Calculated properties

ZrSr$_2$O$_4$(010) surface (Pbam, No. 55), d$_{slab}$ = 5.1 Å by DFT-PBEsol -> calculated E$_{gap}$ 2.7 eV
Zr2Pd2Au (Cmcm), (001) surface, 9.7 Å film by DFT-HSE06 -> calculated E$_{gap}$ 0.0 eV
Sn$_2$CdTe$_3$ (I4/mmm, No. 139) by WC -> calculated E$_{gap}$ 0.0 eV
Ga$_3$NP$_2$(100) surface (I$\bar{4}$m2, No. 119), d$_{slab}$ = 7.3 Å by SCAN+rVV10 -> calculated E$_{gap}$ 0.7 eV
AgBaF$_5$(100) surface (P$\bar{1}$, No. 2), d$_{slab}$ = 8.3 Å by AM05 -> calculated E$_{gap}$ 0.9 eV
NaCuC2 (P4/mmm) by DFT-HSE06 -> calculated E$_{gap}$ 2.1 eV
Mn<sub>2</sub>CuCoSe<sub>4</sub> (P-42m) by WC (remark: doubtful) -> calculated E$_{gap}$ 0.0 eV
Hf4VC5 (I4/mmm), (110) surface, 9.1 Å film by DFT-HSE06 -> calculated E$_{gap}$ 0.0 eV
CdZn4Te5 (Cm), (010) surface, 6.5 Å film by DFT-HSE06 -> calculated E$_{gap}$ 2.4 eV
PbCd2STe2 (P3m1), (11-20) surface, 9.3 Å film by sX-LDA -> calculated E$_{gap}$ 2.0 eV
Bi$_3$Sc$_6$TeS$_2$ (C2/m, No. 12) by r2SCAN+SOC -> calculated E$_{gap}$ 0.0 eV
CdCaBaAs$_2$(010) surface (Cmc2$_1$, No. 36), d$_{slab}$ = 8.8 Å by HISS -> calculated E$_{gap}$ 1.2 eV
antiperovskite Sr$_3$GeO (Pnma, No. 62) by HISS+SOC -> calculated E$_{gap}$ 0.9 eV
ordered Sn$_{0.5}$Si$_2$Ge$_{1.5}$C(100) surface (Imm2, No. 44), d$_{slab}$ = 5.2 Å by DFT-HSE06 -> calculated E$_{gap}$ 0.0 eV
AgNO$_3$(001) surface (P2$_1$2$_1$2, No. 18), d$_{slab}$ = 10.2 Å by HSEsol -> calculated E$_{gap}$ 4.0 eV
In$_2$RuZr$_6$ (P$\bar{6}$2m, No. 189) by DFT-PBEsol -> calculated E$_{gap}$ 0.0 eV
CrFe4Ir4 (I4/mmm) by PBEsol+DMFT -> calculated E$_{gap}$ 0.0 eV
GaZn$_2$AgS$_4$, (100) slab, ~11 Å thick ({110} of the parent tetragonal lattice), outermost S replaced by Te by DFT-HSE06 -> calculated E$_{gap}$ 1.9 eV
Au$_2$Ni$_4$Mn$_2$N (I4/mmm, No. 139) by optB88-vdW (remark: not the ground state) -> calculated E$_{gap}$ 0.0 eV
SnAlBaH(11$\bar{2}$0) surface (P3m1, No. 156), d$_{slab}$ = 6.9 Å by DFT (LDA) -> calculated E$_{gap}$ 0.0 eV
La$_3$YSb$_3$Bi (Immm, No. 71) by DFT-HSE06 -> calculated E$_{gap}$ 0.0 eV
CuCs$_3$FrBr$_3$ (Amm2, No. 38) by DFT-r2SCAN -> calculated E$_{gap}$ 2.5 eV
CdAc2O4 (Fmmm) by DFT-PBEsol (remark: doubtful: it relaxed to a cell whose proportions differ from the given one's by over 8%) -> calculated E$_{gap}$ 0.7 eV
AlGa$_2$Co$_3$(110) surface (P4/mmm, No. 123), d$_{slab}$ = 8.0 Å by DFT-HSE06 -> calculated E$_{gap}$ 0.0 eV